Computed values

According to DFT-LDA, a neutral vacant tellurium site (next to 3 Cd and 3 Sn) in monoclinic Cd$_4$SnS$_3$Te$_2$ (Cm, no. 8) (30-atom cell) has a density of states within about 0.4 eV of the Fermi energy of 0.179 states/eV per atom.

At the HSE06 hybrid DFT level, a neutral tantalum-on-molybdenum antisite defect in rhombohedral Ta$_7$Mo (R$\bar{3}$m, no. 166) (32-atom cell) shows a density of states within about 0.4 eV of the Fermi energy of 0.926 states/eV per atom.

According to HSE06 hybrid DFT, substitutional gallium on the indium site (12-fold site) in rhombohedral CoIn$_4$ (R$\bar{3}$m, no. 166) (1 in 28) has a density of states within about 0.4 eV of the Fermi energy of 0.338 states/eV per atom.

According to r2SCAN meta-GGA, substitutional molybdenum on the indium site in φ-AgIn$_2$ (1 in 16) (remark: doubtful) has a density of states within about 0.4 eV of the Fermi energy of 0.403 states/eV per atom, a net spin magnetization integrated over the cell of 2.621 Bohr magnetons and a largest atomic spin magnetic moment of 2.537 Bohr magnetons.

At the r2SCAN+rVV10 level, substitutional arsenic on the nickel site in tetragonal ZrNi$_2$Si$_2$ (I4/mmm, no. 139) (1 in 10) shows a density of states within about 0.4 eV of the Fermi energy of 0.422 states/eV per atom.

According to HSE06 hybrid DFT, trigonal Zr$_5$Te$_6$ (P$\bar{3}$m1, no. 164) has a density of states within about 0.4 eV of the Fermi energy of 0.418 states/eV per atom.

At the r2SCAN meta-GGA level, monoclinic Sc$_6$As$_3$Sb$_2$Bi (C2/m, no. 12) shows a density of states within about 0.4 eV of the Fermi energy of 0.174 states/eV per atom.

At the r2SCAN+SOC level, Ti substituting for V (site 2 of 3) in V5Al (C2/m) (1 in 20) shows a density of states within about 0.4 eV of the Fermi energy of 1.017 states/eV per atom.

According to HSE06 hybrid DFT, monoclinic Zr$_4$NiS$_8$ (C2/m, no. 12) has a density of states within about 0.4 eV of the Fermi energy of 0.222 states/eV per atom.

According to MS1, orthorhombic Hf$_6$FeCo$_2$N$_6$ (Fmmm, no. 69) has a density of states within about 0.4 eV of the Fermi energy of 0.150 states/eV per atom, a DOS spin polarization near E$_F$ of 66.56 % and a largest atomic spin magnetic moment of 0.859 Bohr magnetons.

At the DFT (PBEsol) level, substitutional germanium on the antimony site (site 2 of 2) in triclinic Y$_6$As$_2$Sb$_3$Bi (P$\bar{1}$, no. 2) (1 in 12) shows a density of states within about 0.4 eV of the Fermi energy of 0.201 states/eV per atom.

At the rVV10 level, monoclinic Cu$_{11}$Ga$_3$ (Pm, no. 6) shows a density of states within about 0.4 eV of the Fermi energy of 0.297 states/eV per atom.

At the r2SCAN meta-GGA level, a neutral Ca-on-In antisite (10-fold site) in CaCu4In8 (C2/m) (26-atom cell) shows a density of states within about 0.4 eV of the Fermi energy of 0.307 states/eV per atom.

According to HSE06 hybrid DFT, Ir2NiO6 (P42/mnm) has a density of states within about 0.4 eV of the Fermi energy of 0.271 states/eV per atom, a DOS spin polarization near E$_F$ of 45.62 % and a largest atomic spin magnetic moment of 1.647 Bohr magnetons.

At the r2SCAN meta-GGA level, substitutional germanium on the silicon site (5-fold site) in orthorhombic Sr$_2$Au$_4$ZnSi$_3$ (C222, no. 21) (1 in 9) shows a density of states within about 0.4 eV of the Fermi energy of 0.368 states/eV per atom.

At the HISS level, CrAl3 (I4/mmm) shows a density of states within about 0.4 eV of the Fermi energy of 0.204 states/eV per atom and a largest atomic spin magnetic moment of 3.696 Bohr magnetons.

At the r2SCAN meta-GGA level, a neutral vacant chromium site in cubic CrGa$_4$ (Im$\bar{3}$m, no. 229) (25-atom cell) shows a density of states within about 0.4 eV of the Fermi energy of 0.364 states/eV per atom.

At the optPBE-vdW level, YAgIn5 (P4/mmm) shows a density of states within about 0.4 eV of the Fermi energy of 0.437 states/eV per atom.

At the r2SCAN meta-GGA level, substitutional cerium on the niobium site in cubic NbO (Pm$\bar{3}$m, no. 221) (1 in 12) shows a density of states within about 0.4 eV of the Fermi energy of 0.464 states/eV per atom.

At the HSE06 hybrid DFT level, substitutional copper on the palladium site (next to 2 Ga, 8 Pd and 2 Zr) in tetragonal ZrPd$_6$Ga (P4/mmm, no. 123) (1 in 24) (remark: doubtful) shows a density of states within about 0.4 eV of the Fermi energy of 0.169 states/eV per atom.

At the DFT (PBEsol) level, substitutional copper on the gold site in hexagonal SrAu$_3$Ag$_2$ (P6/mmm, no. 191) (1 in 18) shows a density of states within about 0.4 eV of the Fermi energy of 0.384 states/eV per atom.

At the DFT-LDA level, orthorhombic SrCa$_5$Sn$_{10}$ (Amm2, no. 38) shows a density of states within about 0.4 eV of the Fermi energy of 0.406 states/eV per atom.

At the HSE12s level, Hf2VN3 (P-3m1) (remark: doubtful) shows a density of states within about 0.4 eV of the Fermi energy of 0.382 states/eV per atom.

At the DFT (PBEsol) level, substitutional silicon on the arsenic site in tetragonal Cu$_2$AsO$_4$ (I4$_1$/amd, no. 141) (1 in 4) shows a density of states within about 0.4 eV of the Fermi energy of 0.314 states/eV per atom, a DOS spin polarization near E$_F$ of -63.67 %, a net spin magnetization integrated over the cell of 4.972 Bohr magnetons and a largest atomic spin magnetic moment of 0.433 Bohr magnetons.

According to r2SCAN meta-GGA, substitutional rhodium on the niobium site (8-fold site) in Mn5Si3-type Nb$_5$Si$_3$ (1 in 20) has a density of states within about 0.4 eV of the Fermi energy of 0.680 states/eV per atom.

According to BEEF-vdW, substitutional scandium on the hafnium site in tetragonal MgHfZrPd (P4mm, no. 99) (1 in 8) has a density of states within about 0.4 eV of the Fermi energy of 0.621 states/eV per atom.

At the AM05 level, substitutional molybdenum on the niobium site (3-fold site) in Nb$_4$AlC$_3$ MAX phase (12.5% Mo) shows a density of states within about 0.4 eV of the Fermi energy of 0.363 states/eV per atom.

According to DFT-LDA, orthorhombic Au$_3$Cu$_{13}$ (Amm2, no. 38) has a density of states within about 0.4 eV of the Fermi energy of 0.293 states/eV per atom.

At the HSE06 hybrid DFT level, Ti substituting for Hf in Mg2HfZrRh4 (P4/mmm) (1 in 4) shows a density of states within about 0.4 eV of the Fermi energy of 0.189 states/eV per atom.

At the SG4 level, a neutral vacant thorium site in tetragonal ThFe$_2$Ge$_2$ (I4/mmm, no. 139) (25-atom cell) shows a density of states within about 0.4 eV of the Fermi energy of 0.969 states/eV per atom.

At the HSEsol level, a neutral Rh vacancy in Sr3RhN3 (P63/m) (28-atom cell) shows a density of states within about 0.4 eV of the Fermi energy of 0.500 states/eV per atom.

At the r2SCAN meta-GGA level, hexagonal Ba$_2$AgAuSb$_2$ (P$\bar{6}$m2, no. 187) shows a density of states within about 0.4 eV of the Fermi energy of 0.076 states/eV per atom.